Simulation summary

formula; space group; system; method; remark; result
bare amorphous Al2O3; -; etch step ClF3(g) → ClF2 (on 1 Al and 1 O) + F (on 1 Al) (ClF3 breaking its Cl-F bond), 1.11 nm² cell; RPBE//r²SCAN+rVV10; "not checked against measurements; a lower product lies off this path; one patch of a glass that a learned potential made"; ΔE (separated reactants → product) -2.72 eV
Mo3Si; Pm-3n; interstitial Fe; optB86b-vdW on r²SCAN geometries; not checked against measurements; heat of solution of Fe from bulk iron 4.46 eV
a free-standing (-111) film of 6 cation layers cut from monoclinic (P21/c) ZrO2; -; bare, doped with 2 La for Zr and 1 O vacancy per 44 Å² cell, dopants in the second cation layer; LDA on r²SCAN+rVV10 geometries; "the same calculation in r2SCAN+rVV10 missed its lab check; includes a move of the O vacancy to the surface"; dopant segregation energy (mid-film reference, negative when segregation is favored) -0.481 eV per La
low-density amorphous InGaZnO4 (4.75 g/cm³); -; "Zn atom (neighbours O at 1.93, 1.96, 2.08 and 2.14 Å; nearest metal In at 3.08 Å; 1.91 Å from the defect) at an O vacancy (charge +2; the missing O was bonded to 1 In, 1 Ga and 2 Zn; nearest metals Zn at 1.9 Å, Ga at 2.2 Å, In at 2.6 Å, Zn at 2.7 Å and Zn at 3.0 Å)"; LAK on r²SCAN geometries; "such values missed their lab check; a learned potential made the glass; includes a lasting rearrangement of the glass"; "C_Q(⁶⁷Zn) -25.6 MHz; asymmetry parameter η of the electric field gradient tensor 0.42"
bixbyite dysprosium(III) oxide; -; interstitial iron; DFT-r2SCAN; a lower state may be missing; "unpaired-spin count for q = +5 3; unpaired-spin count for q = +3 5; unpaired-spin count for q = +2 4; unpaired-spin count for q = +1 3; unpaired-spin count for q = 0 2; unpaired-spin count for q = -1 1"
amorphous Si3N4 with NH2 and NH surface densities of 4.3 and 4.3 nm⁻²; -; etch step (*N)3Si(NH2) + HF(g) + NH3(g) → (*N)3SiF + NH3(g) + NH3(g) (HF replacing NH2, with NH3 as the proton's relay), at the Si atom initially coordinated to four N atoms at 1.73, 1.73, 1.79 and 1.79 Å, breaking the 1.73 Å bond, 1.16 nm² supercell; transition-state theory on RPBE//r²SCAN+rVV10; "r2SCAN+rVV10 missed its lab check on barriers; a proton is already shared or passed in the adsorbed state; its edge-sharing tetrahedra may be unusually reactive; one patch of a glass that a learned potential made; one site of one small amorphous model; the surface is metastable, as it has a lower form; this method's largest rise lies between other states"; "log base 10 of the per-second reaction rate constant of the adsorbed species at 25 °C -5.0; log base 10 of the per-second reaction rate constant of the adsorbed species at 250 °C 2.7; log base 10 of the per-second reaction rate constant of the adsorbed species at 600 °C 6.8"
aqueous [Hf(C2H4NO2)2(OH)3]⁻; -; "pentagonal bipyramidal, singlet, ligand bound by 2 amine N and 2 carboxyl O; ligand, in any protonation state: glycinate"; ωB97M-V/SMD//B3LYP-D4 with 12 explicit outer waters; -; summed IAO partial charge of the outer waters -0.51 e
amorphous indium gallium zinc oxide with an atomic ratio of In:Ga:Zn = 10:1:1; -; O atom (bonded to 3 In at 2.06 to 2.09 Å), no defects, quench #5; DFT-r2SCAN; "such values missed their lab check; a learned potential made the glass"; "¹⁷O C_Q 4.83 MHz; asymmetry parameter η of the electric field gradient tensor 0.72"